DFT results

At the r²SCAN level, an In atom (bonded to 6 O; 3.82 Å from the defect) at interstitial H (charge -1; as H on metal; nearest metals In at 1.8 Å, In at 1.8 Å, In at 3.2 Å, In at 3.3 Å and In at 3.5 Å) in amorphous oxide with a metal composition of In:Ga:Zn = 10:1:1 (remark: such values missed their lab check, which had only other elements; a learned potential made the glass; usually not the lowest form at this charge; includes a lasting rearrangement of the glass) shows a quadrupole coupling constant C_Q of ¹¹⁵In of -277 MHz and an EFG tensor asymmetry of 0.26.
According to r²SCAN, an O atom (bonded to 1 In, 1 Ga and 2 Zn; 3.49 Å from the defect) at interstitial H (charge -1; as a hydroxyl; nearest metals Ga at 2.4 Å, In at 2.7 Å, In at 2.8 Å, Zn at 3.0 Å and In at 3.0 Å) in amorphous In-Ga-Zn oxide (In:Ga:Zn = 1:1:2) (remark: not checked against measurements; a learned potential made the glass; it may ionize in a larger cell; metals trap two of the electrons, and in HSE06 such forms are almost never as stable as charge +1; includes a lasting rearrangement of the glass; without the cell's charged background, about 0.2 eV higher per unit of positive charge; with the core hole its sign may differ) has an initial-state O 1s core-level shift (CLS) from the mean O binding energy in the defect-free film of -0.57 eV and an O 1s binding energy shift without final-state effects, relative to the same atom in the absence of the defect of -0.05 eV.
According to CCSD(T)//ωB97X-D3(BJ), the gas-phase dissociative electron attachment e⁻ + BMe3(PH3) → BMe2(PH3)⁻ + CH3 (remark: not checked against measurements) has a thermochemical threshold Eth(0 K) of 3.13 eV.
According to scalar-relativistic CCSD(T), a single gas-phase pair of neutral Ti and Cs atoms (unrestricted formalism, lowest electronic state obtained) (remark: unlike r2SCAN's) has a net number of unpaired electrons at 0.4 Å of 3.
At the r2SCAN on HSE06 geometries level, a C-for-Si substitution in β-Si3N4 (P63/m) (charge +1, spin 1/2, about Cs symmetry, nucleus: Si with 4 N at 1.73 Å, 1.73 Å from the atom with the most spin) (remark: the isotropic part lacks core polarization) shows a ²⁹Si isotropic hyperfine coupling constant of 32.2 MHz and a ²⁹Si anisotropic hyperfine parameter b (with A∥ = a + 2b) of 0.42 MHz.
At the vdW-DF2 level, HexSH adsorbed on bare Ru(0001) (coverage 0.99 per nm², reacted: split into C6H13S (on Ru) and H (on Ru), 1 S-H bond opened) (remark: the same calculation in r2SCAN+rVV10 missed its lab check; other products may be lower) shows a reactive adsorption energy relative to the gas-phase molecule (negative = exothermic) of -2.30 eV.
According to HSE06 (partly with r2SCAN force constants) + T-matrix and Boltzmann transport, a Ru-for-In substitution in InP (N_defect = 1e20 cm^-3, charge state +1, free-carrier scattering omitted) (remark: the same calculation in r2SCAN missed its lab check on dopants that give free carriers; from a small supercell, whose images affect the defect strongly) has a lattice thermal conductivity at 300 K with defect scattering from the mass difference only of 67.9 W/m·K.
At the PBE0-D3(BJ) level, the gas-phase reaction GeH3(NiPr2) → GeH3(NHiPr) + propene shows a transition-state imaginary wavenumber (magnitude) of 1020 cm^-1, an internuclear distance of the partially broken C-H bond in the activated complex of 1.707 Å, an internuclear distance of the partially broken N-C bond in the activated complex of 1.607 Å and a length of the incipient N-H bond at the first-order saddle point of 1.138 Å.
According to RPBE on r2SCAN+rVV10 geometries, single gallium adatom on suspended monolayer GaS without defects (remark: the same calculation in r2SCAN+rVV10 missed its lab check) has an E_sheet + E_free atom − E_sheet+atom at the most stable site of 0.46 eV and a penetration transition-state energy vs. free atom of 1.68 eV.
According to r2SCAN+rVV10, a polar Pca2_1 ZrO2(001) slab between the Ta faces of two TaC(111) electrodes shorted together (slab spanning 8 cation planes, NaCl-structure TaC constrained to the film's in-plane lattice, one domain, abrupt interfaces, P referenced to cubic fluorite and directed away from the interface where plane numbering starts) (remark: not checked against measurements) has an average cation Bader charge in cation layer 7 of 2.67 e and an average cation Bader charge in cation layer 8 of 2.19 e.
At the LAK + Landauer transport level, Ru substituting for Al at the Σ3 (111)[1-10] symmetric tilt grain boundary in CsCl-type RuAl (3.24 solute atoms/nm²) (remark: the same calculation in r2SCAN missed its lab check on pure metals' clean boundaries; may not be converged) shows a solute-induced increase in specific grain boundary resistance of -0.27 fΩ m², a resistance-area product of 1.26 fΩ m², an average reflection probability R of 63.6 % and an areal Landauer conductance of 0.5059 ×10¹⁵ S/m².
According to ωB97X-D3(BJ), the product complex of the gas-phase ligand exchange HfCl4 + Al(N(CH3)2)3 → Hf(N(CH3)2)Cl3 + Al(N(CH3)2)2Cl (singlet spin state) has a ΔS with respect to the free reactants at 298 K and 1 bar of -198.5 J/(mol K), a d(Hf–N) of the additional bond between the reactants of 2.24 Å, a Hf–N Mayer BO (additional inter-reactant bond) of 0.65 and an overall charge on the first reactant's atoms by Hirshfeld (stockholder) partitioning of -0.19 e.
According to r2SCAN+rVV10, the removal of one surface atom as MoF6(g) on initially bare Mo(110), after adsorbing 14.3 F per nm² (0.84 nm² cell) (remark: not checked against measurements; an upper bound) has a ΔE_rem (minimum over sites found, any ligands supplied by the surface) of 8.39 eV.
According to r²SCAN, Si_N at the (111) intrinsic stacking fault in cubic BN (F-43m) (charge state -1) has a silicon Bader net charge at the nearest site to the fault plane of 2.65 e, a nearest-neighbor distance of Si on the site nearest the fault plane of 1.789 Å, a QTAIM charge of Si at a site remote from the fault of 2.67 e and a nearest-neighbor distance of Si far from the fault of 1.785 Å.
According to LAK on r2SCAN geometries, an O atom (neighbours Ga at 1.83 Å (which has 3 O), Ga at 1.87 Å (4 O), Zn at 1.99 Å (4 O); 2.79 Å from the defect) at an O vacancy (charge +1; the missing O was bonded to 3 Ga; nearest metals Ga at 1.7 Å, Ga at 1.7 Å, Zn at 3.1 Å, Ga at 3.3 Å and Zn at 3.3 Å) in amorphous oxide with a metal composition of In:Ga:Zn = 1:3:2 (remark: not checked against measurements; a learned potential made the glass; this form is never the stable one in HSE06) has an isotropic ¹⁷O hyperfine constant a_iso of -32.5 MHz, a principal ¹⁷O HFCC (smallest in magnitude) of -21.9 MHz, a ¹⁷O hyperfine tensor eigenvalue of second-largest magnitude of -22.2 MHz and a largest-magnitude principal value of the ¹⁷O hyperfine tensor of -53.5 MHz.
According to RPBE//r2SCAN+rVV10, the reaction C2H4(g) → C2H4* (addition to dangling bonds; one C atom bonds to each site) at neighbouring atoms of two dimers in one row (bare Si and bare Si) on clean (001) surface of silicon with 2×1 periodicity (in-plane supercell area 2.36 nm²) (remark: not checked against measurements) has a precursor-state adsorption energy before reaction (negative = bound) of -0.18 eV.